{"formula": "Zn₃SrO₄", "sg": "#13", "xc": "r2SCAN+rVV10", "formation energy from the elements [eV atom⁻¹]": -1.93}
{"formula": "Pt₂NiFe", "sg": "#123", "xc": "DFT-r2SCAN", "volume per atom [Å3/atom]": 13.5}
{"formula": "Hf₃Y₂", "sg": "#63", "xc": "DFT-r2SCAN", "volume per atom [Å3/atom]": 26.9}
{"formula": "SnPbCa₃As₂Se₂", "sg": "#166", "xc": "r2SCAN+rVV10", "density [g/cm3]": 5.16, "cohesion energy [eV atom⁻¹]": 4.13}
{"formula": "Sc13Hf15N29", "sg": "P1", "xc": "r2SCAN+rVV10", "shear modulus [GPa]": 185, "Young's modulus E [GPa]": 445}
{"formula": "Ge3SbN3S3", "sg": "P63", "xc": "the study of doping limits (r2SCAN+rVV10, against HSE06's band edges)", "lowest Fermi level attainable by p-type doping, referenced to the VBM [eV]": 0.89, "CBM energy minus n-type Fermi-level pinning energy [eV]": 1.00, "higher of the two doping limits, each measured into the gap from its band edge [eV]": 1.00}
{"formula": "NiFe₂Sb₂", "sg": "#12", "xc": "DFT-r2SCAN", "remark": "the magnetic order is undecided", "largest atomic magnetic moment [μ_B]": 2.90, "magnetization [T]": 0.74, "magnitude of the spin polarization at the Fermi level [%]": 26, "min(E_non-FM) − EFM [meV per magnetic atom]": 0.0}
{"formula": "B2 RuHf (110)", "sg": "#221", "xc": "DFT-r2SCAN", "specific surface energy [J m-2]": 2.54}